At the r2SCAN meta-GGA level, Hf3Zr3MnSb2 [P-62m] shows a heat of formation of -0.45 eV per atom.
According to r2SCAN meta-GGA, Y7In [Fm-3m, No. 225] has a K_0 of 43 GPa.